| Crystal | Space group | System | Theory | Remark | Result |
|---|---|---|---|---|---|
| β-Si3N4(0001) with 6.0 NH2 and 6.0 NH per nm² | - | reaction N-SiCl3* + NH3 → N-SiCl2(NH2)* + HCl (co-reactant's ligand exchange; following N-H* + SiCl4 → N-SiCl3* + HCl; the grafted Si is bonded to one NH of the surface), 1.50 nm² cell | HSE06-D3(BJ)//r²SCAN+rVV10 | r2SCAN+rVV10 missed its lab check on barriers | E<sub>a</sub> (relative to the adsorbed state) 0.48 eV; transition state energy with respect to the isolated reactants 0.16 eV; reverse barrier from the adsorbed products 1.01 eV; overall barrier height, largest energy difference between any state and a later, higher one, counting desorption 1.17 eV |
| cubic germanium | Fd-3m, cubic | selenium on a germanium site at a coherent twin boundary (CTB) on (111), charge state 0, relative to its bulk site | PBEsol on rescaled r²SCAN geometries (VASP) | not checked against measurements | site energy ΔE in a hexagonal (ABA) stacking environment, 1.2 Å from the central plane of the planar defect -0.096 eV; E<sub>site</sub> at d = 2.1 Å from the fault center (cubic layer) -0.170 eV |
| amorphous InGaZnO<sub>4</sub> generated with a cooling rate of 3 K/ps | - | O atom (bonded to 1 In, 1 Ga and 1 Zn; 2.86 Å from the defect) at an O vacancy holding one H (charge +1; as H on metal; the missing O was bonded to 2 Ga and 1 Zn; nearest metals Ga at 1.7 Å, Zn at 1.8 Å, Ga at 2.1 Å, Zn at 3.6 Å and In at 3.6 Å) | LAK on r²SCAN geometries | such values missed their lab check; a learned potential made the glass; includes a lasting rearrangement of the glass | C_Q(¹⁷O) 4.81 MHz |
| rock-salt tantalum carbide | - | F<sub>C</sub> | r2SCAN | not checked against measurements | relaxation volume ΔV<sub>rel</sub> 5.3 Å3; strain derivative of the formation energy under tensile biaxial strain in the (001) plane -184 meV/%; ∂E<sub>form</sub>/∂ε for [100] uniaxial loading with free lateral relaxation, tensile strain positive -78 meV/% |
| Al(CH3CH(CH2)CH3)3 adsorbed on Al-terminated RuAl(100) precovered with 14.9 Al per nm² | - | 1.61 nm² surface supercell | r²SCAN+rVV10//rev-vdW-DF2 | the same calculation in rev-vdW-DF2 missed its lab check on clean surfaces; an adsorbed state may be short-lived; the layer is metastable; it binds differently on the clean surface | shift in adsorption energy vs. the clean surface (positive if weaker) 0.51 eV |
| Ti monomer on bare RuO<sub>2</sub>(110) | - | including reactive configurations with the surface | PBEsol | the same calculation in r2SCAN+rVV10 missed its lab check; it reacts with the surface, and a lower structure may well be missing; the slab's magnetism may be an artefact | binding energy relative to the free atom (positive = bound) 8.32 eV |
| the reaction CH2C(C)C(C)CH* → CH2CC* + CHCC* on Ru(10-11) | - | - | harmonic transition-state theory on r²SCAN+rVV10//rev-vdW-DF2 | the same calculation in rev-vdW-DF2 missed its lab check on barriers | lg(k<sub>fwd</sub>/s⁻¹) at 200 °C 4.9; lg(k<sub>fwd</sub>/s⁻¹) at 300 °C 6.4; lg(k<sub>fwd</sub>/s⁻¹) at 400 °C 7.5; log10 of the reverse rate constant in s⁻¹ at 300 °C, per site at unit coverages 2.5 |
| an isolated pair of neutral H and V atoms | - | lowest electronic state found, spin-unrestricted | scalar-relativistic r²SCAN | - | expectation value of the total spin-squared operator S² at r = 0.6 Å 6.00; expectation value of the total spin-squared operator S² at r = 0.7 Å 6.00; expectation value of the total spin-squared operator S² at r = 0.8 Å 6.00; expectation value of the total spin-squared operator S² at r = 0.9 Å 6.00; expectation value of the total spin-squared operator S² at r = 1 Å 6.01; expectation value of the total spin-squared operator S² at r = 1.1 Å 6.01 |
| Ti-site Bi in amorphous Ti<sub>42</sub>C<sub>17</sub>N<sub>41</sub> | - | site average | RPBE on r²SCAN geometries | not checked against measurements; a learned potential made the glass | substitutional defect formation energy (bulk Bi and bulk Ti reservoirs) 6.52 eV |
| HfF4(100) | - | ligand transfer F* + BBr3 → Br* + BFBr2, which hands Br to a top Hf atom (originally bonded to 6 F), 1.52 nm² cell | rev-vdW-DF2//r²SCAN+rVV10 | not checked against measurements | adsorption energy before reaction (negative if bound) -0.37 eV; energy of reaction between the separated reactants and the separated products -0.37 eV; ΔE from separated reactants to adsorbed products, prior to desorption -0.36 eV; energy to desorb the gaseous product -0.01 eV |
| sinoite (disilicon dinitride oxide) | - | Bi<sub>Si</sub> | DD-RSH-CAM | spin-orbit coupling matters here, and is left out; the host's gap may be too wide; this method missed its lab check | (+/0) level relative to the valence band maximum 3.02 eV; donor ionization energy (+/0) 5.08 eV; acceptor ionization energy (0/−) 3.58 eV; (0/−) level's depth below the conduction band minimum 4.53 eV; (−/4−) level relative to the valence band maximum 6.86 eV; (−/4−) level's depth below the conduction band minimum 1.25 eV |
| amorphous SiO<sub>2</sub> surface carrying 4.1 × 10¹⁴ OH/cm² | - | band of the C-C stretch of CH bonded to two C and Hf (the higher in wavenumber of 2 such; 2 modes per cell) at the reacting site before the step O-H* + O-Hf(C5H5)(NMe2)2* → (O)2Hf(C5H5)(NMe2)* + HNMe2 (earlier: HfCp(NMe2)3 binds at O-H and loses NMe2 as HNMe2), 1.5 nm² supercell | rev-vdW-DF2 | not checked against measurements; one small patch, and a learned potential made the glass | I<sub>IR</sub> per cell (E ⊥ surface) 0.0 km/mol |